DFT results

DFT-PBEsol predicts that Al_6/WC(0001)-W (clean surface, W-terminated) (unreacted with the surface) (remark: the same calculation in r2SCAN+rVV10 missed its lab check; a much lower form may have been missed; a larger cell may hold a lower, longer shape; the heaped form may be barely stable, or a saddle) has an energy of the heaped or upright form less the flat-lying form of 3.45 eV.
RPBE predicts that Ti6 cluster on W(110) (unreacted with the surface) (remark: the same calculation in r2SCAN+rVV10 missed its lab check) has an energy of the heaped or upright form less the flat-lying form of 2.08 eV.